According to r2SCAN ΔSCF on r2SCAN+rVV10 geometries, a Si atom (in C3H9Si; bonded to 3 C, and to O of the surface) of reacted SiMe3Cl (split into C3H9Si (on O) and Cl (on Sn)) on bare rutile SnO2(110) (coverage 0.78 per nm²) (remark: not checked against measurements; other products may be lower) has a ΔE_B(Si 2p3/2) relative to Si bound to one Cl and 3 C in gaseous (CH3)3SiCl of -0.26 eV, a ΔE_IS(Si 2p3/2) relative to Si bonded to 3 C and Cl in gaseous SiMe3Cl of 0.76 eV and a final-state (screening) part of the Si 2p3/2 shift relative to Si bonded to 3 C and Cl in gaseous SiMe3Cl of -1.02 eV.

At the r²SCAN level, interstitial molecular N₂ in amorphous indium zinc oxide (In:Zn = 1:5) (remark: a learned potential made the glass; not checked against measurements; a lower hop is often missed; one hop doesn't show how mobile it is) shows a std. dev. among sites neighboring voids of the lowest single-hop E_a for N₂ migration (charge 0) of 0.43 eV.